DFT results

crystal	symmetry	system	theory	remark	result
AlCl3* on W(110)	-	-	optB88-vdW//rev-vdW-DF2	the same calculation in rev-vdW-DF2 missed its lab check on binding energies; some starts fell apart, so it may be short-lived	ΔG of adsorption at 200 °C and a pressure of 10 Pa, harmonic adsorbate model -1.19 eV; ΔG of adsorption at 300 °C and a pressure of 10 Pa, harmonic adsorbate model -0.95 eV; ΔG of adsorption at 400 °C and a pressure of 10 Pa, harmonic adsorbate model -0.70 eV
O-site F dopant in a-InGaZnO4	-	O site originally coordinated by two Ga at 1.85 and 1.86 Å and one Zn at 2.11 Å	HISS	a learned potential made the glass; not checked against measurements; one site in one model	energy change on filling the oxygen vacancy from ½F2 (charge 0 before and +1 after, Fermi level at the conduction band edge, negative if favourable) -4.52 eV; energy change on filling the oxygen vacancy from ½F2 (charge +2 before and +1 after, Fermi level at the conduction band edge, negative if favourable) -5.29 eV
gas-phase dissociation AsCl2(OEt) → AsCl(OEt) + Cl	-	-	CCSD(T)//ωB97X-D3(BJ)	not checked against measurements	bond dissociation energy (BDE) at 0 K 3.40 eV
CHC(O)O* dissociation to CC(O)O* + H* at the (211) surface of iridium	-	-	RPBE//rev-vdW-DF2	the saddle has no imaginary mode on a rigid slab; the saddle is mainly another motion than the bond's breaking	energy barrier for the surface reaction from the adsorbed initial state 0.61 eV
zinc-blende InSb	F-43m	interstitial F, with the pure elements as reservoirs	r²SCAN+rVV10 with HSE06 band edges	an unsure finite-size correction; a lower state may be missing; not checked against measurements	formation energy (E_F = E_g/2) -2.63 eV; stable charge state q at midgap E_F -1 e
HfO2(-111) (monoclinic, hydroxylated, terminal OH 2.3/nm², bridging OH 2.3/nm²)	-	reaction Hf(NMe2)4 → HfC6H18N3* + C2H6N(H)* (in which the surface's O-H bond parts, with what it took from the surface in brackets; Hf(NMe2)4 = tetrakis(dimethylamido)hafnium), surface cell area 1.31 nm²	rev-vdW-DF2//r²SCAN+rVV10	not checked against measurements	ΔE_rxn (separated reactants → adsorbed products, surface annealed) -4.21 eV
Ba-doped polar orthorhombic ZrO2 (Pca2₁) with Ba on 3.12% of cation sites and charge-compensating vacancies on 1.56% of O sites	-	film constrained in plane to the (001) net of the polar phase, biaxially strained by -1%, own lowest-energy orientation, alloy modeled by one Zr31BaO63 SQS	DFT-r2SCAN	not checked against measurements	energy difference from the polar Pca2_1 film, E − E_film(Pca2_1) 0.0 meV per formula unit
amorphous In2O3 network	-	reaction In-O + HF → In-F + H-O of one molecule with one In-O bond, at one 2.18 Å bond picked as typical, with the attacked In bonded to 6 O, and the leaving O to 4 In at angles of 102°, 104° and 128° to the bond, before the molecule comes	r²SCAN+rVV10	a learned potential made the glass	atoms-in-molecules (AIM) charge on the In undergoing attack 1.93 e; net Bader charge on the departing O -1.27 e
interstitial proton attached to O at the 180° domain wall lying in the (100) plane of the polar o-phase (Pca2₁) of HfO2	-	with the tetragonal pattern reversed and the polar layers in register, charge +1, defect at (0.25, 0.75, 0.25) of the non-polar parent's cell, 3-fold O site, one defect per 51 Å² of wall, wall moving with oxygen crossing the cation plane	PBEsol on r²SCAN+rVV10 geometries	not checked against measurements; uncorrected for its images' field, which can attract the wall	migration barrier for the domain-wall step through the defect, easier direction 0.007 eV; barrier to the wall stepping through the defect in the less favorable direction 0.204 eV; overall energy barrier for the domain wall to pass the defect, easier direction 0.447 eV; overall DW propagation barrier across the defect site (harder direction) 0.457 eV
SiO2 on (001) silicon	-	Si dangling bond (backed by three Si, a model of the Pb1 centre) with added Cl (charge 0; at the interface; nearest its centre are Cl at 1.0 Å, Si at 1.0 Å and Si at 2.7 Å) in a stack	PBEsol on HSE06 geometries	atoms' shifts narrowly missed their lab check; one small model of the interface	initial-state ΔBE(O 1s) due to the defect (single atom, higher ΔBE of 2 site types 3.5 Å from defect center) 0.05 eV; Si 2p ΔBE due to the defect (initial state, single atom, r = 3.6 Å from the defect centre) -0.02 eV; defect-induced O 1s core-level binding energy shift (initial-state approximation, mean of 2 atoms at 3.8 Å from the defect centre) -0.10 eV; defect-induced O 1s XPS binding energy shift in the initial-state approximation, averaged over the 2 atoms forming the lower-valued of 2 sets located 4.0 Å from the center of the defect 0.01 eV; initial-state ΔBE(O 1s) due to the defect (single atom, higher ΔBE of 2 site types 4.0 Å from defect center) 0.05 eV; Si 2p ΔBE due to the defect (initial state, single atom, r = 4.2 Å from the defect centre) -0.05 eV
bare NiAl(110)	-	Sn atom (bonded to Ni of the surface) of intact adsorbed SnCl4, coverage 1.08 per nm²	PBEsol ΔSCF on r²SCAN+rVV10 geometries	not checked against measurements; partly dissociated, with a bond stretched by over 18%; at best metastable, as a reacted form is lower	work-function-corrected Sn 3d5/2 binding energy shift vs. Sn with 4 bonded Cl neighbours in SnCl4 vapour (Φ of the adsorbate-free surface added) -4.34 eV
SiOH* dissociation to OH* + Si* at the (111) surface of molybdenum	-	-	rev-vdW-DF2	-	transition-state O–Si bond length for the bond being broken 2.38 Å; imaginary frequency of the transition state (magnitude, rigid slab) 190 cm^-1; q_Bader(ads) at the TS -0.78 e; zero-point energy contribution to the forward activation barrier -0.04 eV
the gas-phase ion-pair formation e⁻ + Ru(allyl)Cl(CO)2 → Ru(allyl)(CO)2⁺ + Cl⁻ + e⁻	-	-	B2GP-PLYP-D3(BJ)//ωB97X-D3(BJ)	not checked against measurements	0 K thermochemical threshold energy 6.91 eV
gas-phase reaction InCl2(OPh) → InCl2 + OPh	-	-	PBE0-D3(BJ)	not checked against measurements	bond dissociation enthalpy at 298 K 203.6 kJ/mol; ΔS(298 K, 1 bar) for the reaction 170 J/(mol K)
ZnO	-	As replacing O, uncharged, spin moment 1 μ_B per defect, 1e20 defects per cm³, 300 K, single-mode relaxation time approximation	r²SCAN + T-matrix and Boltzmann transport	this method missed its lab check; leaves out scattering by the defect's spin or reorientation	frequency at which the cumulative κ_L reaches 50% of its total 2.6 THz; cutoff phonon mean free path for 50% accumulation of κ_lat 42 nm
amorphous phase of In-Ga-Zn-O with 3:1:1 cation stoichiometry	-	O atom (bonded to 1 In, 1 Ga and 2 Zn at 1.94 to 2.15 Å), quenched, defect-free, sample ID 1	LAK on r²SCAN geometries	such values missed their lab check; a learned potential made the glass	nuclear quadrupole coupling constant C_Q of ¹⁷O -2.92 MHz
amorphous In-Ga oxide (In:Ga = 1:5)	-	Ga atom (neighbours O at 1.88, 1.90, 1.90, 1.99 and 2.07 Å; nearest metal Ga at 2.91 Å; 3.92 Å from the defect) at an O vacancy (charge +1; the missing O was bonded to 3 Ga; nearest metals Ga at 1.5 Å, Ga at 1.9 Å, Ga at 2.1 Å, Ga at 3.2 Å and Ga at 3.5 Å)	DFT-r2SCAN	not checked against measurements; a learned potential made the glass; this method's Ga and In couplings were 30 to 70% too small in two measured radicals; the isotropic part lacks core polarization; this form is never the stable one in HSE06	isotropic hyperfine parameter for ⁶⁹Ga 41.5 MHz; principal value of A(⁶⁹Ga) with the smallest magnitude 39.5 MHz; gallium-69 principal hyperfine parameter A of intermediate magnitude 40.0 MHz; largest-magnitude principal value of the ⁶⁹Ga hyperfine tensor 45.0 MHz
the gas-phase dissociation SiMe2(tBu) → SiMe2 + tBu	-	-	CCSD(T)//ωB97X-D3(BJ)	not checked against measurements	bond dissociation energy (BDE) at 0 K 2.31 eV
the reaction C2* → 2 C* on N-terminated ε-TaN(10-11)	-	-	optB88-vdW//rev-vdW-DF2	the same calculation in rev-vdW-DF2 missed its lab check; a much lower path may exist	energy barrier for the surface reaction from the adsorbed initial state 3.32 eV
CrB-type ZrSi	-	-	PBEsol + Boltzmann transport	the same calculation in r2SCAN missed its lab check	electrical resistivity due to phonon scattering at 295 K, current along a 12.9 uOhm cm; b-axis phonon-limited resistivity at 295 K 12.6 uOhm cm; c-axis phonon-limited resistivity at 295 K 10.1 uOhm cm; direction-averaged phonon-limited resistivity at 295 K 11.7 uOhm cm
clean copper (111) surface	-	reaction SiMe2(NMe2)2 → SiMe2(NMe2)* + NMe2* (SiMe2(NMe2)2 = bis(dimethylamino)dimethylsilane), surface cell area 0.88 nm²	RPBE//r²SCAN+rVV10	not checked against measurements	energy of the adsorbed products relative to the separated reactants 2.32 eV
cubic AlP	-	Ga replacing Al, with 1 × 10²⁰ cm⁻³ of charge-neutral defects	HSE06 (partly with r²SCAN force constants) + T-matrix and Boltzmann transport	the same calculation in r2SCAN missed its lab check	mean phonon-defect scattering rate at 1 THz (mass perturbation only) 0.094 ns⁻¹; mean phonon-defect scattering rate at 1.5 THz (mass perturbation only) 0.61 ns⁻¹; mean phonon-defect scattering rate at 2 THz (mass perturbation only) 2.8 ns⁻¹; mean phonon-defect scattering rate at 3 THz (mass perturbation only) 60 ns⁻¹; mean phonon-defect scattering rate at 4 THz (mass perturbation only) 65 ns⁻¹; mean phonon-defect scattering rate at 6 THz (mass perturbation only) 36 ns⁻¹
(001) facet of SnF4	-	reaction Sn(acac)2* + F* + Sn(acac)2(g) → Sn(acac)3* + SnF(acac)(g) at a top Sn atom (originally bonded to 6 F), 1.65 nm² supercell	rev-vdW-DF2//r²SCAN+rVV10	not checked against measurements; a state may be metastable; crowded by its periodic images	reaction energy of the ligand uptake step 0.52 eV
bcc niobium Σ17(530)[001] symmetrical tilt grain boundary	-	-	RPBE	not checked against measurements; may depend on the cell's size	work of separation per unit area 3.11 J m-2